First-principles data

We ran PBEsol on face-centered cubic Ac and found that its electronic density of states near the Fermi level (within about 0.2 eV) is 1.922 states/eV per atom, its VRH shear modulus G is 15.47 GPa, its Young's modulus (Voigt–Reuss–Hill average) is 38.68 GPa, its stiffness matrix element C11 is 39.76 GPa, its stiffness matrix element C12 is 18.81 GPa and its stiffness matrix element C44 is 20.09 GPa.

We ran r2SCAN on Ge2Sc2S2Te3 [Cm] (at 6 GPa) and found that its longest center-to-vertex distance in the Sc coordination polyhedron is 2.950 angstrom and its relative volume change is -10.41 %.

When PbSiAs2 [R3m] (+0.75% biaxial strain in the (0001) plane) is calculated with MACE-MPA-0+D3(BJ) (machine-learned potential), the energy relative to the unstrained structure is 0.389 meV/atom and the mean biaxial stress (tension positive) is 0.305 GPa.

When monoclinic ZnSnF₆ [Pm] ((100) in-plane biaxial strain of -1.5%) is calculated with r2SCAN+rVV10, the energy relative to the unstrained structure is 2.674 meV/atom and the mean biaxial stress (tension positive) is -2.205 GPa.

When trigonal TaSiC₂ [P3m1] is calculated with r2SCAN, the cell volume per atom is 12.0 Å^3/atom.

We ran PBEsol on trigonal MnVAsSb [P3m1] (pressure: 2 GPa) and found that its electronic density of states near the Fermi level (within about 0.2 eV) is 0.788 states/eV per atom, its near-EF spin polarization is -15.00 % and its largest atomic spin magnetic moment is 2.644 Bohr magnetons.

We ran SevenNet-l3i5 (machine-learned potential) on tetragonal ordered GaP₀.₇₅As₀.₂₅ [P4̄m2] ((001)-plane biaxial strain: -2.4%, cell clamped out of plane) (remark: without LO-TO splitting) and found that its ω_max(Γ) is 347 cm-1.

We ran PBE on Cd2ZnTe3 [Imm2] and found that its lowest optical phonon frequency at Γ (imaginary shown as negative) is 37.62 cm-1.